According to an independent-particle absorption spectrum (r²SCAN+rVV10, shifted to HSE06's gap), PtSrS (No. 62) (gap: HSE06, wavelength: 589, thickness: 500) has a computed absorption onset offset E_onset − E_g of 0.06 eV, a difference in optical absorption threshold between polarizations of 0.35 eV, an α(589 nm) of 8.96 per μm, a photovoltaic efficiency limit for an absorber thickness of 500 nm of 30.7 %, a n(589 nm) of 3.75 and a double refraction for 589 nm light of 0.410.

At the an independent-particle absorption spectrum (r²SCAN+rVV10, shifted to HSE06's gap) level, AgLi3S2 (No. 72) (gap: HSE06, wavelength: 589, thickness: 500) shows a computed absorption onset offset E_onset − E_g of 0.60 eV, a difference in optical absorption threshold between polarizations of 0.33 eV, an α(589 nm) of 0.00 per μm, a photovoltaic efficiency limit for an absorber thickness of 500 nm of 1.1 %, a n(589 nm) of 2.28 and a double refraction for 589 nm light of 0.025.

At the an independent-particle absorption spectrum (r²SCAN+rVV10, shifted to G0W0's gap) level, KH4ClF4 (C2) (gap: G0W0, wavelength: 157, thickness: 500) shows a computed absorption onset offset E_onset − E_g of 0.02 eV, a n(157 nm) of 1.48 and a double refraction for 157 nm light of 0.105.

According to an independent-particle absorption spectrum (r²SCAN, shifted to G0W0's gap), SnMoO3F2 (P1) (gap: G0W0, wavelength: 589, thickness: 500) has a computed absorption onset offset E_onset − E_g of 0.17 eV, a n(589 nm) of 2.04 and a double refraction for 589 nm light of 0.234.